Crystal & Space group & Method & Remark & ΔH$_f$ [eV atom⁻¹] \\
\hline
Ba5As2 & C2/c & PET-OMat-S (machine-learned potential) & - & -0.72 \\
CuAg$_6$Pd$_5$Sn$_4$ & Fmm2 & BLYP & doubtful: it includes the strain energy of another functional's geometry & 0.01 \\
GaAl4N5 & I4/m & PET-OMat-S (machine-learned potential) & - & -1.02 \\
Ta$_4$V$_4$GaGe$_3$ & P2/m & BEEF-vdW & doubtful: it includes the strain energy of another functional's geometry & -0.22 \\
MgHg$_2$Se$_2$S & P1 & r2SCAN meta-GGA & - & -0.66 \\
Ga$_5$NPAs$_3$ & Imm2 & HSE06 hybrid DFT & - & -0.31 \\
HfAg & P4/nmm & HSE06 hybrid DFT & doubtful: it includes the strain energy of another functional's geometry & -0.10 \\
TaW$_2$MoN$_4$ & P-6m2 & r²SCAN+SOC & doubtful: it includes the strain energy of another functional's geometry & -0.54 \\
Al5As3Sb2 & Imm2 & optPBE-vdW & doubtful: it includes the strain energy of another functional's geometry & -0.40 \\
CaNiSiGe$_2$ & I4mm & HSE06 hybrid DFT & doubtful: it includes the strain energy of another functional's geometry & -0.42 \\
C14 Laves phase TaCo$_2$ & - & HSE06 hybrid DFT & doubtful & -0.10 \\
Sn$_4$PtS$_9$Se & Cm & rVV10 & - & -0.49 \\
MgAg$_2$GeS$_4$ & Pmn2$_1$ & HSE06 hybrid DFT & doubtful: it includes the strain energy of another functional's geometry & -0.63 \\
HfGa$_2$ & Cmmm & r2SCAN meta-GGA & - & -0.50 \\
Sr2TaN3 & C2/c & DFT-LDA & doubtful: it includes the strain energy of another functional's geometry & -1.43 \\
Ir3Co4Pt & P4mm & PET-OMat-S (machine-learned potential) & - & 0.07 \\